Calculated properties

interstitial F at the metastable form of the coincidence interface of Si-terminated NiSi2(111) with N-terminated TiN(111), solute coverage 1 atom per 0.88 nm², 7:12 coincidence cell, 10.9° rotation, TiN strained -2.8% and -2.8% / DFT-r2SCAN (remark: this method missed its lab check; an idealized interface, with no sites tried inside the TiN; the clean interface may be only metastable; the fracture surfaces are metastable; the conductor would break within itself first) / ΔW_sep per solute atom (Rice-Wang), solute on the TiN fracture surface, negative for embrittlement -1.75 eV / ΔW_sep (solute on the TiN fracture surface) -0.32 J m⁻²
Sc solute at the Σ17 (530)[001] symmetrical tilt GB in bcc Mo, 1 solute atom per 0.87 nm² / DFT-r2SCAN (remark: only its sign was checked against measurements) / Rice-Wang change in cleavage work per impurity atom (negative when embrittling), impurity left in place on cleavage -0.48 eV / change in work of separation per unit area (solute left in its as-cleaved position) -0.09 J m⁻²
Zn solute at a Σ7 (111) twist boundary in fcc Cu, 1 solute atom per 1.16 nm² / RPBE (remark: only its sign in r2SCAN was checked against measurements) / Rice-Wang ΔW_sep per solute, most favorable free-surface site on either side of the fracture (< 0 embrittling) -0.16 eV